Computed values

PBE0-D3(BJ) gives the gas-phase reaction Ca(OEt)2 → CaH(OEt) + MeCHO an absolute value of the TS imaginary frequency of 133 cm⁻¹, a breaking C-H bond length in the transition state of 3.087 Å, a breaking Ca-O bond length in the transition state of 2.362 Å and an interatomic distance between calcium and hydrogen in the transition state, for the bond that forms of 2.089 Å.

r2SCAN+rVV10 gives tetragonal P42/nmc HfO2 with Ni substituting 3.12% of the cation sites and charge-compensating vacancies on 1.56% of the O sites (zero pressure, one Hf31NiO63 SQS) (remark: the tetragonal cell is distorted, and is tetragonal only on average) a mean net Bader charge of Ni of 1.30 e, a mean net Bader charge of Hf of 2.73 e and a mean net Bader charge of O of -1.37 e.

HSE06 predicts that Ga on the N site (Ga_N) in wurtzite GaN in P63mc, hexagonal (charge +3, spin 1/2, about Cs symmetry, nucleus: Ga with 2 N at 2.13 Å and 3 Ga at 2.38 to 2.39 Å, part of the defect and with the most spin) (remark: this charge is never the stable one; the isotropic part lacks core polarization) has an isotropic hyperfine parameter a(⁶⁹Ga) of 427 MHz and a b(⁶⁹Ga) (axial hf term, A∥ = a + 2b) of 126 MHz.

HSE06 predicts that Mg on Si's site next to interstitial H in beta-Si3N4 in P63/m (charge 0, spin 1/2, about Cs symmetry, nucleus: Mg with 4 N at 1.92 to 2.07 Å and 1 H at 2.12 Å, part of the defect, 1.94 Å from the atom with the most spin) has a CQ(²⁵Mg) of 16.4 MHz, an EFG asymmetry parameter η of 0.42, a ∫(ρ↑ − ρ↓) dV over the atom's Voronoi cell of -0.001 electrons, a Ns↑ − Ns↓ in the atom's PAW sphere of -0.002 electrons, a PAW-sphere p spin population of the atom of -0.002 electrons and a d-orbital spin population in the atom's PAW sphere of 0.001 electrons.